Computed values

Si5C3Ge2 [I-4m2], -0.8% biaxial strain in the (001) plane / hybrid DFT (HSE06) / V/N 13.8 Å^3/atom
Ca2AuPd [Fm-3m] / DFT-PBEsol / V/N 21.8 Å^3/atom
PdCuZn [I4mm] / PET-OMAD-S (machine-learned potential) / formation enthalpy -0.31 eV per atom
VGaF6 [R-3] / CHGNet 0.3.0 (machine-learned potential) / K_0 24 GPa
W3Zn [Pm-3n], on the lattice of Nb3Zn / DFT-PBEsol / electron-phonon coupling constant λ 0.643 / conduction-electron mean free path at room temperature 2.954 nm
CaAl3Zn [I4mm] / hybrid DFT (HSE06) / theoretical energy band gap 0.00 eV
CsK2YNb2O8 [P-3m1] / r2SCAN+D3(BJ) (remark: doubtful) / hole effective mass (harmonic mean over directions) 4.175 m_e
MgBeO2 [Cm] / DFT-PBEsol / hole effective mass (harmonic mean over directions) 1.134 m_e / polycrystalline shear modulus in the Voigt-Reuss-Hill approximation 56.87 GPa / VRH Young's modulus 151.4 GPa / maximum zone-centre vibrational frequency of the computational cell 837.9 1/cm / enthalpy of mixing ΔH_mix from the P63mc end members BeO and MgO 146.6 meV/atom / ν_VRH 0.331
HgZnSeTe [Cc] / hybrid DFT (HSE06) / theoretical energy band gap 0.87 eV
Zr6C2N [P-31m] / MACE-MPA-0 (machine-learned potential) / min. optical phonon freq. at Γ (imag. as negative) 129.0 1/cm
Zr2NbMoN4 [Pmm2] / r2SCAN+rVV10 / average DOS within approximately ±0.2 eV of the Fermi level 0.431 states/eV per atom
Zn2Cu [P4/nmm], -3.6% biaxial strain in the (001) plane / DFT (r2SCAN) (remark: without LO-TO splitting) / top zone-centre optical mode 226 1/cm
Cu2CdZrS2Se2 [Fmm2] / hybrid DFT (HSE06) / formation enthalpy -0.85 eV per atom
Sr2Au [P-3m1] / r2SCAN-L / average DOS within approximately ±0.4 eV of the Fermi level 0.776 states/eV per atom
VNbN2 [Pmm2] / HSE12s / average DOS within approximately ±0.2 eV of the Fermi level 0.057 states/eV per atom
RhAg [Pm-3m] / TPSS / average DOS within approximately ±0.2 eV of the Fermi level 0.992 states/eV per atom / mean Fermi velocity ⟨v_F⟩ 3.850 10⁵ m/s / spin polarisation near the Fermi level -67.44 % / maximum atom-resolved spin moment 1.034 Bohr magnetons
K2HfCl2I4 [C2/m], +2.4% uniaxial strain along [001], other dimensions held / RS-DDH / theoretical energy band gap 4.12 eV
IrRhCdPb [F-43m] / hybrid DFT (HSE06) / min. optical phonon freq. at Γ (imag. as negative) 107.7 1/cm
HfZrAs2S2 [Imm2] / optB86b-vdW / average DOS within approximately ±0.2 eV of the Fermi level 0.181 states/eV per atom
Mn4Ni4BiSb3 [P-43m] / TM (remark: doubtful: it includes the strain energy of another functional's geometry) / formation enthalpy -0.18 eV per atom
KNaZn2P2 [P4mm] / DFT (r2SCAN) (remark: without LO-TO splitting) / top zone-centre optical mode 294 1/cm
ordered LiCl0.5Br0.5 [P-4m2] / hybrid DFT (HSE06) / theoretical smallest direct gap 6.316 eV
Si7C [I-42m] / hybrid DFT (HSE06) / theoretical smallest direct gap 0.995 eV
InYTe2 [R3m] / mTASK / average electron effective mass 0.42 m_e